Computed values

10H-SiC (space group #156), -1% [1-100] uniaxial strain by DFT-r2SCAN → unit-cell parameter a 3.056 Å, unit cell dimension c 25.19 Å, theoretical density 3.248 g cm⁻³, mean nearest-neighbour distance 1.874 Å, d_min(Si–first shell) 1.873 Å, maximum first-shell Si–neighbour separation r_max 1.893 Å [expt.: unstrained SiC (moissanite (hexagonal), P63mc): density 3.2 g/cm³; unstrained SiC (α-SiC X, hexagonal, P3m1): a = 3.079, c = 25.184 Å]
Au4Ag5Sn3 (space group P3m1) by DFT-PBEsol → unit-cell parameter a 4.714 Å, unit cell dimension c 11.56 Å, theoretical density 12.57 g cm⁻³, mean nearest-neighbour distance 2.853 Å
TiSiC2 (space group #156), (0001)-plane biaxial strain: -2.4% by DFT-PBE → unit-cell parameter a 3.171 Å, unit cell dimension c 5.286 Å, theoretical density 3.607 g cm⁻³, mean nearest-neighbour distance 1.916 Å, d_min(Si–first shell) 1.892 Å, maximum first-shell Si–neighbour separation r_max 1.910 Å
GaAl3P3As (space group R3m), +1.2% uniaxial strain along [0001] by DFT (LDA) → unit-cell parameter a 3.866 Å, unit cell dimension c 38.45 Å, theoretical density 3.188 g cm⁻³, mean nearest-neighbour distance 2.370 Å, d_min(Al–first shell) 2.367 Å, maximum first-shell Al–neighbour separation r_max 2.454 Å